| Formula | Symmetry | System | Functional | Remark | Result |
|---|---|---|---|---|---|
| a single Ru adatom on Au(100) | - | - | transition-state theory on RPBE with r2SCAN+rVV10's prefactor | the same calculation in r2SCAN+rVV10 missed its lab check on barriers; the adatom is metastable, as it's lower once it enters or rearranges the surface | rate per path of hopping in the easiest direction (25 °C) 2.1e-07 s⁻¹; rate per path of hopping in the easiest direction (100 °C) 0.0016 s⁻¹; rate per path of hopping in the easiest direction (250 °C) 44 s⁻¹; rate per path of hopping in the easiest direction (400 °C) 13000 s⁻¹ |
| amorphous Al2O3 surface with an OH density of 7.2 nm⁻² | - | reaction O-H* + Hf(NMe2)4 → O-Hf(NMe2)3* + HNMe2 (Hf(NMe2)4 = tetrakis(dimethylamido)hafnium) at a full inhibitor layer of bis(dimethylamino)dimethylsilane (bound by SiMe2(NMe2)2 + H* → SiC4H12N* + C2H7N; 1.8 per nm²), less one molecule per cell,, A = 1.11 nm² per cell | ωB97M-V//r2SCAN+rVV10 | not checked against measurements; one patch of a glass that a learned potential made; the slab has a lower form | transition-state energy (relative to the separated reactants) -1.58 eV |
| ZnInGaO4 | R3m | Sb on Zn's site, ordered model, charge +1, no free-carrier scattering, averaged over directions | r2SCAN + T-matrix and Boltzmann transport | this method missed its lab check on dopants that give free carriers; the defect's scattering is probably a little low; the real, disordered material conducts heat much less well | lattice thermal conductivity at 300 K (1e17 defects/cm³) 24.7 W/(m K); lattice thermal conductivity at 300 K (1e18 defects/cm³) 23.8 W/(m K); lattice thermal conductivity at 300 K (1e19 defects/cm³) 20.1 W/(m K); lattice thermal conductivity at 300 K (1e20 defects/cm³) 12.5 W/(m K); lattice thermal conductivity at 300 K (1e21 defects/cm³) 4.98 W/(m K) |
| Mo3Al | Pm-3n, cubic | H_i migration, without tunneling correction | RPBE + harmonic transition-state theory on rescaled r2SCAN geometries and vibrations | not checked against measurements | log10 of the diffusivity in m²/s (100 °C) -11.1; log10 of the diffusivity in m²/s (400 °C) -9.2; log10 of the diffusivity in m²/s (800 °C) -8.3; activation energy of diffusion (Arrhenius slope at 400 °C) 0.32 eV; log10 of the diffusion prefactor D0 in m²/s (400 °C) -6.8 |
| a-Si3N4 surface bearing 4.3 NH2 groups and 4.3 NH groups per nm² | - | reaction W(CO)6 → WC6O6* (in which the surface's Si-N bond parts), A = 1.16 nm² per cell | optB88-vdW//r2SCAN+rVV10 | r2SCAN+rVV10 missed its lab check on barriers; its edge-sharing tetrahedra may be unusually reactive; one patch of a glass that a learned potential made; the slab has a lower form | activation barrier (from the adsorbed state) 1.17 eV; transition-state energy (relative to the separated reactants) 0.49 eV |
| rutile-type TiO2 with 2 Ta on the Ti sublattice and 2 N on the O sublattice per 8-formula-unit cell | - | minimum-energy configuration among those tried, relaxed to σ = 0, SG P1, ideal rutile axes a ≤ b, one domain, 0 K, constant strain | r2SCAN+rVV10 with PBEsol's Born charges and ε∞ | this method missed its lab check; the cell is polar, so this may be a frozen ferroelectric's response; undoped rutile TiO2 comes out much too soft | permittivity between fields of ±1 MV/cm (along b) 145; polarization induced by 1 MV/cm (along b, in the stiffer sense) 11.37 μC/cm²; energy density stored at 1 MV/cm (along b, in the stiffer sense) 5.27 J/cm³; polarization induced by 1 MV/cm (along b, in the softer sense) 14.09 μC/cm²; energy density stored at 1 MV/cm (along b, in the softer sense) 6.94 J/cm³ |
| one absorbed water molecule (undissociated or split into a hydroxyl pair) in an amorphous oxide with cation ratio In:Ga:Zn = 1:1:2 | - | charge 0, as two hydroxyls, with O bonded to Zn at 1.92 Å, Zn at 2.08 Å, In at 2.35 Å, and O bonded to Ga at 1.83 Å, Zn at 1.97 Å | r2SCAN | a learned potential made the glass | highest harmonic wavenumber of the defect's atoms, with the host held 3146 cm-1; mean Bader charge of that O -1.29 e |
| H-passivated InP(001) with a 2×2 reconstruction | - | reaction Ga(C2H5)3(g) + H* → Ga(C2H5)2* + C2H6(g) (exchange with a surface group; the molecule's C atom bonds to the surface group's H atom, and the rest of the molecule stays on the surface) at a surface P atom, 1 H/dimer, cell area 1.39 nm² | r2SCAN+rVV10 | not checked against measurements | activation barrier (from the adsorbed state) 0.92 eV; transition-state energy (relative to the separated reactants) -0.35 eV; reverse barrier (from the adsorbed products) 1.14 eV |